First-principles data

| formula | symmetry | case | theory | remark | result |
|---|---|---|---|---|---|
| Al3 Pd2 | #164 | D5₁₃ lattice, pulled along [10-10], other five stress components held at zero | DFT (r2SCAN) | - | stiffness of the softest long-wavelength acoustic wave (at 15% tensile strain) 12.0 GPa |
| α-quartz SiO2(0001) with a silanol number of 9.7 OH/nm² (all geminal) | - | etch step (*O)2SiCl2 + HCl(g) → (*O)SiCl3 + *OH (HCl breaking the Si-O back bond), cell area 1.44 nm² | HSE06-D3(BJ)//r2SCAN+rVV10 with a CCSD(T) cluster correction | not checked against measurements | adsorption energy before reaction (negative if bound) -0.25 eV; reaction energy (from the separated reactants to the product) 1.03 eV |
| CH2OH* → CHOH* + H* step on a θ-CuAl2(101) slab with mixed Al/Cu termination | - | - | harmonic transition-state theory on optB88-vdW//rev-vdW-DF2 | the same calculation in rev-vdW-DF2 missed its lab check on barriers | log10 of the forward rate constant in s⁻¹ (200 °C) -1.3; log10 of the forward rate constant in s⁻¹ (300 °C) 1.1; log10 of the forward rate constant in s⁻¹ (400 °C) 2.8; log10 of the backward rate constant in s⁻¹ (300 °C, per site at unit coverages) 5.6 |
| NH2/H-terminated AlN(10-10) (one NH2 on each surface Al, one H on each surface N) | - | band of the rock of NH2 bonded to Al (mixed with the Al-N stretch of NH2 bonded to Al; 4 modes per cell) at the reacting site before the step N-H* + Hf(NMe2)4 → N-Hf(NMe2)3* + HNMe2, 0.9 nm² surface cell | r2SCAN+rVV10 | less sure, as it couples to atoms that were held | share of the named motion in the band 59 % |
| the aqueous cleavage of the Si-O bond of Si(C6H5)(OH)2-OSiH3 (a cluster model of a low-k film or a silane's monolayer) by HF | - | 3 further explicit waters, etchant at 1 mol/L, associative path | ωB97M-V/SMD//B3LYP-D4 | this method missed its lab check | gas-phase electronic part of the Gibbs energy barrier at 25 °C -9.0 kJ/mol; continuum solvation part of the Gibbs energy barrier at 25 °C -3.5 kJ/mol; zero-point part of the Gibbs energy barrier at 25 °C 9.0 kJ/mol; thermal enthalpy part of the Gibbs energy barrier at 25 °C -1.9 kJ/mol; entropic (-TΔS) part of the Gibbs energy barrier at 25 °C 57.9 kJ/mol |
| W(001)/orthorhombic Hf0.5Zr0.5O2/W(001) stack with 6.0 extra O atoms per nm² | - | added Al atom (bonded to 3 O at 1.82 to 1.88 Å and 2 W at 2.69 to 2.92 Å; 0.6 Å outside the electrode's outer plane that the polarization points towards) at Al on W's site (0.6 Å outside the electrode's outer plane that the polarization points towards) in a stack | r2SCAN ΔSCF | atoms' shifts narrowly missed their lab check; one small model of the interface; the stack has a lower, rebuilt form; the oxide's binding energies are probably too high | core-level Al 2p binding energy (from the Fermi level, calibrated to one measured line) 73.77 eV |
| zinc and tin co-doped GaN, rocksalt phase, at 4.17% and 4.17% of the cation sites, respectively | - | cell and ions relaxed to zero stress, single Ga44Zn2Sn2N48 SQS cell | DFT-PBEsol | the same calculation in r2SCAN+rVV10 missed its lab check | energy relative to the wurtzite phase 820.0 meV per formula unit |
| bare alpha-Al2O3 (0001) | - | surface O atom (bonded to 3 Al, and to C of the adsorbate; 0.1 Å below the adsorbate-free surface's top heavy atom) beside intact adsorbed CH2, adsorbed at a surface density of 0.73 × 10¹⁴ per cm² | r2SCAN ΔSCF on r2SCAN+rVV10 geometries | - | core-level O 1s binding energy (from the vacuum level of the adsorbate-free surface, calibrated to one measured line) 536.81 eV; core-level O 1s binding-energy shift (relative to the substrate's own line) 1.47 eV; initial-state part of the O 1s shift (relative to the substrate's own line) 1.25 eV; final-state (screening) part of the O 1s shift (relative to the substrate's own line) 0.22 eV |
| reaction TiCpCl3* → Ti(cyclo[CCHCHCHCH])Cl3* + H* on Al-terminated γ-TiAl(110) precovered with 17.5 Al per nm² | - | supercell area of 1.37 nm² | rev-vdW-DF2 | this method missed its lab check on clean surfaces' barriers; the barrier may be too low, as DFT didn't follow the whole path; the saddle is mainly another motion than the bond's breaking | energy of the transition state relative to the gas-phase reactant -0.01 eV |
| clean Si(111)-2x2, adatom model | - | reaction Ga(C2H5)3(g) → Ga(C2H5)2* + C2H5* (dissociative adsorption; Ga(C2H5)2 goes to the Si rest atom and C2H5 to the Si adatom) at an adatom and the nearest rest atom (bare Si and bare Si), 1.54 nm² supercell | r2SCAN+rVV10 | - | length of the new Ga-Si bond in the product 2.41 Å; length of the new C-Si bond in the product 1.89 Å |
| NH3* + O* -> NH2* + OH* step on the Si-terminated Mo5Si3(110) slab | - | - | rev-vdW-DF2 | the barrier may be too low, as DFT didn't follow the whole path | N-H distance in the transition state (breaking bond) 1.55 Å; H-O distance in the transition state (forming bond) 1.10 Å; magnitude of the transition state's imaginary frequency (rigid slab) 205 cm-1; net Bader charge on the adsorbate in the transition state -1.47 e; zero-point correction to the forward barrier -0.11 eV |
| Ni2 Si1 | #62 | Li(Si) defect | RPBE on r2SCAN geometries | not checked against measurements | solution energy (against bulk Li and bulk Si) 0.80 eV |